Simulation summary

r2SCAN predicts that ZnO (wurtzite), Sn content 2.08% of cation sites, compensating cation vacancies 2.08% of cation sites (zero external stress, random alloy modelled by one Zn$_{46}$SnO$_{48}$ SQS, no domain walls) (remark: not checked against measurements) has a stiffness tensor element c$_{11}$ of 197 GPa, a stiffness tensor element c$_{12}$ of 121 GPa, a stiffness tensor element c$_{13}$ of 103 GPa, a stiffness tensor element c$_{33}$ of 191 GPa and a stiffness tensor element c$_{44}$ of 37 GPa.

PBEsol gives Y,Cl-codoped polar orthorhombic ZrO$_2$ (Pca2₁) with Y on 3.12% of cation sites and Cl on 1.56% of anion sites (fully relaxed, one Zr$_{31}$YO$_{63}$Cl special quasirandom structure (SQS), single-domain, x_1 along the long axis and x_3 along P, with P referenced to fluorite) (remark: not checked against measurements) a stiffness tensor element c$_{11}$ of 353 GPa, a stiffness tensor element c$_{22}$ of 358 GPa, a stiffness tensor element c$_{33}$ of 347 GPa, a stiffness tensor element c$_{23}$ of 120 GPa, a stiffness tensor element c$_{13}$ of 105 GPa and a stiffness tensor element c$_{12}$ of 141 GPa.

r2SCAN gives polar orthorhombic (Pca21) ZrO$_2$ with Ca on 6.25% of the cation sites and Ta on 12.5% of the cation sites (fully relaxed, one Zr$_{26}$Ta$_4$Ca$_2$O$_{64}$ special quasirandom structure (SQS), single-domain, x_1 along the long axis and x_3 along P, with P referenced to fluorite) (remark: not checked against measurements) a stiffness tensor element c$_{11}$ of 307 GPa, a stiffness tensor element c$_{22}$ of 371 GPa, a stiffness tensor element c$_{33}$ of 371 GPa, a stiffness tensor element c$_{23}$ of 125 GPa, a stiffness tensor element c$_{13}$ of 96 GPa and a stiffness tensor element c$_{12}$ of 118 GPa.

PBEsol predicts that (Ca, Ti)-codoped w-GaN with Ca on 8.33% and Ti on 8.33% of cation sites ((0001) thin film under 0% biaxial strain, one quasirandom Ga$_{40}$Ca$_4$Ti$_4$N$_{48}$ supercell, monodomain state) (remark: not checked against measurements) has a stiffness tensor element c$_{11}$ of 288 GPa, a stiffness tensor element c$_{12}$ of 127 GPa, a stiffness tensor element c$_{13}$ of 102 GPa, a stiffness tensor element c$_{33}$ of 288 GPa and a stiffness tensor element c$_{44}$ of 76 GPa.

HSE06 predicts that polar orthorhombic (Pca21) HfO2 with Ca on 3.12% of the cation sites and W on 3.12% of the cation sites (stress-free, one quasi-random Hf30CaWO64 cell, single domain, axis 1 the long one and 3 along the polarization as counted from fluorite) (remark: not checked against measurements) has a stiffness tensor element c$_{11}$ of 330 GPa, a stiffness tensor element c$_{22}$ of 403 GPa, a stiffness tensor element c$_{33}$ of 394 GPa, a stiffness tensor element c$_{23}$ of 126 GPa, a stiffness tensor element c$_{13}$ of 90 GPa and a stiffness tensor element c$_{12}$ of 125 GPa.

r2SCAN predicts that polar orthorhombic (Pca21) HfO$_2$ with Si on 6.25% of the cation sites and Sn on 6.25% of the cation sites (fully relaxed, one Hf$_{28}$Si$_2$Sn$_2$O$_{64}$ special quasirandom structure (SQS), single-domain, x_1 along the long axis and x_3 along P, with P referenced to fluorite) (remark: not checked against measurements; the polar phase is strongly distorted) has a stiffness tensor element c$_{11}$ of 191 GPa, a stiffness tensor element c$_{22}$ of 388 GPa, a stiffness tensor element c$_{33}$ of 349 GPa, a stiffness tensor element c$_{23}$ of 141 GPa, a stiffness tensor element c$_{13}$ of 31 GPa and a stiffness tensor element c$_{12}$ of 108 GPa.

LDA predicts that polar orthorhombic (Pca21) ZrO$_2$ with Sr on 6.25% of the cation sites and Nb on 12.5% of the cation sites (fully relaxed, one Zr$_{26}$Nb$_4$Sr$_2$O$_{64}$ special quasirandom structure (SQS), single-domain, x_1 along the long axis and x_3 along P, with P referenced to fluorite) (remark: not checked against measurements) has a stiffness tensor element c$_{11}$ of 351 GPa, a stiffness tensor element c$_{22}$ of 366 GPa, a stiffness tensor element c$_{33}$ of 374 GPa, a stiffness tensor element c$_{23}$ of 134 GPa, a stiffness tensor element c$_{13}$ of 124 GPa and a stiffness tensor element c$_{12}$ of 148 GPa.

PBEsol gives polar orthorhombic (Pca21) HfO2 with La on 3.12% of the cation sites and V on 3.12% of the cation sites (stress-free, one quasi-random Hf30LaVO64 cell, single domain, axis 1 the long one and 3 along the polarization as counted from fluorite) (remark: not checked against measurements) a stiffness tensor element c$_{11}$ of 299 GPa, a stiffness tensor element c$_{22}$ of 368 GPa, a stiffness tensor element c$_{33}$ of 361 GPa, a stiffness tensor element c$_{23}$ of 122 GPa, a stiffness tensor element c$_{13}$ of 91 GPa and a stiffness tensor element c$_{12}$ of 116 GPa.

r2SCAN+rVV10 gives polar orthorhombic (Pca21) Hf0.5Zr0.5O2 with Ba on 6.25% of the cation sites and W on 6.25% of the cation sites (stress-free, one quasi-random Hf14Zr14Ba2W2O64 cell, single domain, axis 1 the long one and 3 along the polarization as counted from fluorite) (remark: not checked against measurements) a stiffness tensor element c$_{11}$ of 237 GPa, a stiffness tensor element c$_{22}$ of 319 GPa, a stiffness tensor element c$_{33}$ of 328 GPa, a stiffness tensor element c$_{23}$ of 111 GPa, a stiffness tensor element c$_{13}$ of 72 GPa and a stiffness tensor element c$_{12}$ of 90 GPa.

HSE06 gives polar orthorhombic (Pca21) ZrO2 with Al on 3.12% of the cation sites and Cl on 1.56% of the anion sites (stress-free, one quasi-random Zr31AlO63Cl cell, single domain, axis 1 the long one and 3 along the polarization as counted from fluorite) (remark: not checked against measurements) a stiffness tensor element c$_{11}$ of 302 GPa, a stiffness tensor element c$_{22}$ of 390 GPa, a stiffness tensor element c$_{33}$ of 386 GPa, a stiffness tensor element c$_{23}$ of 126 GPa, a stiffness tensor element c$_{13}$ of 80 GPa and a stiffness tensor element c$_{12}$ of 116 GPa.

r2SCAN+rVV10 predicts that (Be, Ge)-codoped w-GaN with Be on 4.17% and Ge on 4.17% of cation sites (zero external stress, random alloy modelled by one Ga$_{44}$Be$_2$Ge$_2$N$_{48}$ SQS, no domain walls) (remark: not checked against measurements) has a stiffness tensor element c$_{11}$ of 366 GPa, a stiffness tensor element c$_{12}$ of 135 GPa, a stiffness tensor element c$_{13}$ of 97 GPa, a stiffness tensor element c$_{33}$ of 404 GPa and a stiffness tensor element c$_{44}$ of 98 GPa.

LDA gives Y,H-codoped polar orthorhombic ZrO$_2$ (Pca2₁) with Y on 3.12% of cation sites and H on 1.56% of anion sites (fully relaxed, one Zr$_{31}$YO$_{63}$H special quasirandom structure (SQS), single-domain, x_1 along the long axis and x_3 along P, with P referenced to fluorite) (remark: not checked against measurements) a stiffness tensor element c$_{11}$ of 395 GPa, a stiffness tensor element c$_{22}$ of 389 GPa, a stiffness tensor element c$_{33}$ of 370 GPa, a stiffness tensor element c$_{23}$ of 132 GPa, a stiffness tensor element c$_{13}$ of 128 GPa and a stiffness tensor element c$_{12}$ of 164 GPa.

LDA predicts that Pca2₁ Hf$_{0.25}$Zr$_{0.75}$O$_2$ with 6.25% Sr on cation sites, compensated by vacancies on 3.12% of O sites (fully relaxed, one Zr$_{23}$Hf$_7$Sr$_2$O$_{62}$ special quasirandom structure (SQS), single-domain, x_1 along the long axis and x_3 along P, with P referenced to fluorite) (remark: not checked against measurements) has a stiffness tensor element c$_{11}$ of 366 GPa, a stiffness tensor element c$_{22}$ of 347 GPa, a stiffness tensor element c$_{33}$ of 347 GPa, a stiffness tensor element c$_{23}$ of 119 GPa, a stiffness tensor element c$_{13}$ of 126 GPa and a stiffness tensor element c$_{12}$ of 152 GPa.

r2SCAN+rVV10 gives wurtzite AlN with Fe on 25% of the cation sites (stress-free, one quasi-random Al36Fe12N48 cell, single domain) (remark: not checked against measurements; the gap is narrow, which makes responses unsure; an electronic state is unsure) a stiffness tensor element c$_{11}$ of 361 GPa, a stiffness tensor element c$_{12}$ of 145 GPa, a stiffness tensor element c$_{13}$ of 123 GPa, a stiffness tensor element c$_{33}$ of 340 GPa and a stiffness tensor element c$_{44}$ of 102 GPa.

LDA predicts that wurtzite ZnO alloyed with Cd at 8.33% of the cation sites ((0001) thin film under 0% biaxial strain, one quasirandom Zn$_{44}$Cd$_4$O$_{48}$ supercell, monodomain state) (remark: not checked against measurements) has a stiffness tensor element c$_{11}$ of 212 GPa, a stiffness tensor element c$_{12}$ of 136 GPa, a stiffness tensor element c$_{13}$ of 122 GPa, a stiffness tensor element c$_{33}$ of 225 GPa and a stiffness tensor element c$_{44}$ of 35 GPa.